individual Co adatom on Cu(111) in the presence of 0.25 ML of coadsorbed C | RPBE (remark: the same calculation in r2SCAN+rVV10 missed its lab check on metal adatoms; the adatom is metastable, as it's lower once it enters or rearranges the surface; functionals disagree on its spin; the added element's arrangement is assumed) | energy of adsorption from the free atom (negative for stable adsorption) -5.619 eV